formula & system & method & remark & result \\
\hline
Mg solute at the Σ5(310)[001] STGB in fcc Al & 1 solute atom per 1.01 nm² & DFT (PBEsol) & the same calculation in r2SCAN missed its lab check & energy change on moving the solute from a substitutional site in bulk Al to the most stable segregation site -0.49 eV \\
Sn at the coincidence interface of Al(111) with Al2-terminated α-Al2O3(0001) & solute on the most compressed Al site, one per 0.83 nm², 3:1 cell match, 30° rotation, Al$_2$O$_3$ strain 2.8% and 2.8% & DFT (r2SCAN) & not checked against measurements; an idealized interface, with no sites tried inside the Al2O3; the interface's composition is only metastable & segregation energy from substitutional solution in bulk aluminum (negative when the solute is bound) 0.02 eV \\
magnesium at the coincidence-lattice interface of aluminum (111) with the titanium-terminated (111) face of TiN & substituting on the most open Al site, one solute atom per 0.90 nm², matched at 13:12 surface cells, rotated by 16.1°, TiN strained by -1.7% and -1.7% & DFT (r2SCAN) & not checked against measurements; an idealized interface, with no sites tried inside the TiN & segregation energy from substitutional solution in bulk aluminum (negative when the solute is bound) 0.28 eV \\